Calculated properties

Compound	Space group	Case	Theory	Remark	Result
Fe2P2O7	C2/m	-	optPBE-vdW	-	maximum site-projected spin moment 3.612 μ_B
AgAlGa₃	P6₃mc	-	WC	-	calculated band-gap energy 0.00 eV
cubic BiRb₃(110) slab	-	15.8 Å film	PBEsol+D3(BJ)	doubtful: it includes the strain energy of another functional's geometry	surface energy σ 0.37 J/m^2
arsenic dioxide (AsO₂)	-	substitutional Br on the O site (site 1 of 3) in a sheet, 1 in 16	optPBE-vdW	doubtful	electron affinity (EA) 6.18 eV